DFT results

crystal & symmetry & theory & remark & result \\
\hline
β-CdP$_{2}$ & P4$_{3}$2$_{1}$2, No. 96 & r2SCAN, without spin-orbit coupling, at 300 K & - & electron DOS mass 1.39 m_e; valence-band DOS effective mass 2.56 m_e \\
monoclinic Gd$_{2}$CoSi$_{2}$ (gadolinium cobalt silicide) & C2/m, No. 12 & r2SCAN & - & total magnetic moment per atom 2.8 μB per atom \\
tetragonal Zr-Pt-Ga compound Zr$_{6}$PtGa & P4/mmm, No. 123 & r2SCAN & - & total magnetic moment per atom 0.0 μB per atom \\
Co4GaGe3 & R3 & PBEsol & 45% if the elements aren't told apart & fractional area of the dominant set of symmetry-equivalent faces on the Wulff polyhedron 24 % \\